First-principles data

Cu1 F6 Sn1(010) surface (#2), outermost layer F, subsurface 2 F, from the bulk band edges; r2SCAN meta-GGA; electron affinity 7.34 eV
In6S7 (hexaindium heptasulfide) (#11), Se-on-S substitution, site 2e at 0.24 0.25 0.23, in the growth that favours it most; r2SCAN with HSE06 band edges (remark: further charges may be stable); formation energy with Fermi level at valence band top (charge 0) 0.05 eV
Bi2TeO6 (P21/c), Sn on Bi's site, in equilibrium with the phases into which the crystal would decompose; r2SCAN with HSE06 band edges; formation energy with Fermi level in mid gap 2.43 eV
Ge2 Ru1 Sc1(010) surface (#55), outermost layer a half layer of Ru, subsurface 2 Sc; r2SCAN meta-GGA; tensile surface stress averaged over directions 1.3 N/m
Ca2 Pd2 Pt7 Sr1 (#166), neutral Pd vacancy, Pd-rich; r2SCAN meta-GGA; formation energy 0.87 eV
ZnO (zinc oxide), S–In defect pair (S_O–In_Zn); HSE06 hybrid DFT (remark: the host may rearrange around S_O(+2)); binding energy (positive if they attract) (Fermi level at the valence band's top) -0.27 eV
Mg3Al2Si3O12 (Ia-3d), Al vacancy; r2SCAN with HSE06 band edges; unpaired electrons (charge -2) 1; unpaired electrons (charge -3) 0.00
Ag2 Al1 Ga1 Te4 (#82), vanadium-on-Ga substitution; r2SCAN+rVV10 with HSE06 band edges; zero phonon line (hole capture at charge -1) 1.24 eV; relaxation energy (hole capture at charge -1) 0.22 eV; mean phonon energy (hole capture at charge -1) 18 meV; lower bound on the Huang Rhys factor (hole capture at charge -1) 12.2; classical barrier to nonradiative capture (hole capture at charge -1) 1.19 eV; emission peak if radiative (hole capture at charge -1) 1.02 eV
CrNb3S6 (P6322), (10-10) surface, ending in half a plane of Nb2S4 over CrNb2S4; r2SCAN meta-GGA; surface energy 1.53 J/m2
epsilon1-copper germanide (#59), single silicon impurity atom; r2SCAN meta-GGA (remark: it replaces Ge; with a chemical potential of 0.0 eV for the replaced atom); heat of solution from its element -0.28 eV
Cd1 Na1 O4 V1(110) surface (#63), outermost layer a half layer of Cd, subsurface O; r2SCAN meta-GGA; outer atoms move out from slab middle (Cd) -0.95 Å
SbPS4 (antimony thiophosphate) (#2), Te-on-Sb substitution, site 2i at 0.14 0.98 0.34; r2SCAN+rVV10 with HSE06 band edges; unpaired electrons (charge +1) 0.00; unpaired electrons (charge 0) 1; unpaired electrons (charge -1) 0.00
Y2C3 (I-43d), (211) surface, ending in Y over C and C; r2SCAN meta-GGA; work function 1.96 eV
In2 Se4 Te1 (#87), F-on-Se substitution; r2SCAN+rVV10 with HSE06 band edges; transition level above valence band (+1/-1) 1.21 eV; transition level below conduction band (+1/-1) 0.84 eV
Ca5MgIn4 (P4/mmm), (100) surface, ending in MgIn3 (out of MgIn4) over 5 Ca; r2SCAN meta-GGA; work function 3.82 eV
ScAl3N4 (Cm), Sc vacancy, in the growth that favours it most; r2SCAN with HSE06 band edges (remark: further charges may be stable); formation energy with Fermi level in mid gap 5.66 eV
La5 Si4(110) surface (#92), outermost layer a half layer of La, subsurface 2 Si; r2SCAN meta-GGA; surface energy 0.93 J/m2
Se1 Zr2(010) surface (#58), outermost layer Zr, subsurface ZrSe; r2SCAN meta-GGA; tensile surface stress averaged over directions 0.9 N/m
stannite copper cobalt tin selenide(112) surface, outermost layer 0.5 Se (out of 3 Se), subsurface Cu2CoSn, from the bulk band edges; r2SCAN meta-GGA; electron affinity 4.48 eV
O6 Si2 Zr1(110) surface (#15), outermost layer O, subsurface ZrO, from the bulk band edges; HSE06 hybrid DFT; ionization potential 8.21 eV
S1 Se1 Zn2 (#160); r2SCAN meta-GGA; calculated least direct gap 2.03 eV
Al3 Ge2 Sc3 Zn1(11-20) surface (#189), outermost layer Al, subsurface 2 Sc; r2SCAN meta-GGA; work function 3.20 eV
dolomite-type SrSn(BO3)2(10-14) surface (#148), outermost layer O, subsurface O and B; r2SCAN meta-GGA; surface energy 0.86 J/m2
Na3 Nd1 Sc2 Te6 (#12), Nd vacancy, in the growth that favours it most; r2SCAN+rVV10 with HSE06 band edges (remark: further charges may be stable); formation energy with Fermi level in mid gap 1.17 eV
alpha-tin monoxide (#129), oxygen divacancy (V_O–V_O); HSE06 hybrid DFT; transition level above valence band (+2/0) 0.26 eV; transition level below conduction band (+2/0) 0.36 eV
AlN (aluminum nitride), nitrogen–aluminum divacancy (V_N–V_Al); HSE06 hybrid DFT (remark: another spin is within 0.1 eV); net spin moment (charge +3) 1 μB; net spin moment (charge +2) 0 μB
Mn2 Rh1 S6 (#12); r2SCAN+rVV10; nearest neighbours (Mn–S) 2.31 Å; nearest neighbours (Rh–S) 2.36 Å
Ba1 Ca1 O2 (#62), K-on-Ba substitution; r2SCAN with HSE06 band edges (remark: further charges may be stable); transition level above valence band (0/-1) 0.77 eV; transition level below conduction band (0/-1) 3.49 eV
Bi2MgTe4 (R-3m); r2SCAN+rVV10; layer electron affinity 3.94 eV; layer thickness between outermost nuclei 10.90 Å; layer strain when freed -0.3 %; layer spacing in the crystal 13.94 Å; shortest contact between layers 3.96 Å
HgCdTe (Hg fraction 0.371) (#216), random solid solution; r2SCAN+rVV10; mean nearest neighbour distances (Hg–Te) 2.83 Å; mean nearest neighbour distances (Cd–Te) 2.82 Å
Ag2 Al1 B1 Se4(110) surface (#82), outermost layer Se, subsurface AgAl, from the bulk band edges; r2SCAN meta-GGA; ionization potential 5.70 eV
Cu1 S2 Sc1(10-12) surface (#156), outermost layer S, subsurface Cu, from the bulk band edges; r2SCAN meta-GGA; electron affinity 3.90 eV